Calculated properties

Formula, Symmetry, Case, Method, Bond angle θ(O-H-Li) [degrees], H···O distance to the nearest acceptor that the O–H bond points toward [Å], Donor–acceptor distance d(O···O) for the closest acceptor faced by O–H [Å], O-H···O angle to the nearest acceptor that the O-H bond points toward [degrees]
wurtzite beryllium monoxide, P6₃mc, "H–Li complex (Hᵢ–Li_Be), charge 0, Cs symmetry, atom: the defect's H, with 1 O and 1 Li as neighbours", r²SCAN, 156, 2.01, 2.87, 148